Computed values

Within HSE06, neutral V_Sn in Al2SnO4 (Ama2) (42-atom cell) is found to have a calculated widest DOS gap near the Fermi level EF of 2.733 eV and a calculated HOMO-LUMO gap of 1.966 eV.